At the SevenNet-l3i5 (machine-learned potential) level, LaScAl2O6 (space group #155) shows a lowest optical-branch frequency at the BZ center (negative for an imaginary mode) of -198.7 cm-1.